Computed values

compound & system & functional & remark & thermochemical threshold energy at 0 K [eV] \\
\hline
gas-phase dissociative electron attachment e⁻ + CoCp(CO)(NCMe) → Co(CO)(NCMe)⁻ (rearranged) + Cp & NCMe: acetonitrile & B2GP-PLYP-D3(BJ)//ωB97X-D3(BJ) & not checked against measurements; the double hybrid and the other functionals disagree; a ground state's spin is unsure & 3.22 \\
gas-phase dissociative ionization e⁻ + BCl2(hfac) → BCl(hfac)⁺ + Cl + 2 e⁻ & hfac: hexafluoroacetylacetonato & ωB97M-V//ωB97X-D3(BJ) & not checked against measurements & 10.50 \\
gas-phase dissociative electron attachment e⁻ + Hf(allyl)(NMe2)3 → Hf(allyl)(NMe2)2⁻ + NMe2 & - & PBE0-D3(BJ)//ωB97X-D3(BJ) & not checked against measurements & 3.00 \\
gas-phase dissociative electron attachment e⁻ + IrCp(NCMe) → Ir(NCMe)⁻ (rearranged) + Cp & NCMe: acetonitrile & PBE0-D3(BJ)//ωB97X-D3(BJ) & not checked against measurements; a ground state's spin is unsure & 3.60 \\
gas-phase dissociative electron attachment e⁻ + YCp2H → YCp2⁻ + H & - & ωB97M-V//ωB97X-D3(BJ) & not checked against measurements; spin-contaminated & 2.97 \\
gas-phase dissociative ionization e⁻ + MoCl4(NMe2) → MoCl4 + NMe2⁺ (rearranged) + 2 e⁻ & - & r2SCAN-D4//ωB97X-D3(BJ) & not checked against measurements & 7.78 \\
gas-phase dissociative attachment (e + ScCl3(AsH3) → Cl + ScCl2(AsH3)⁻, anion made up of weakly associated fragments) & - & B2GP-PLYP-D3(BJ)//ωB97X-D3(BJ) & not checked against measurements & 4.50 \\
gas-phase ion-pair formation e⁻ + TeH(NHtBu) → TeH⁻ + NHtBu⁺ (rearranged) + e⁻ & - & ωB97M-V//ωB97X-D3(BJ) & not checked against measurements & 4.85 \\
the gas-phase dissociative electron attachment e⁻ + Cu(OH)(iPr-amd) → Cu(iPr-amd)⁻ (rearranged) + OH & iPr-amd: N,N'-diisopropylacetamidinato & B2GP-PLYP-D3(BJ)//ωB97X-D3(BJ) & not checked against measurements; the double hybrid and the other functionals disagree & 1.77 \\
the gas-phase dissociative ionization e⁻ + MoCl5(OH) → MoCl5⁺ + OH + 2 e⁻ & - & CCSD(T)//ωB97X-D3(BJ) & not checked against measurements; some of this molecule's thresholds have a large triples correction & 11.20 \\
gas-phase dissociative ionization e⁻ + BMe2(CH2SiMe3) → BMe2 + CH2SiMe3⁺ (rearranged) + 2 e⁻ & - & PBE0-D3(BJ)//ωB97X-D3(BJ) & not checked against measurements & 10.76 \\
gas-phase dissociative electron attachment e⁻ + S(OtBu)2 → S(OtBu)⁻ + OtBu & - & B2GP-PLYP-D3(BJ)//ωB97X-D3(BJ) & not checked against measurements & 1.21 \\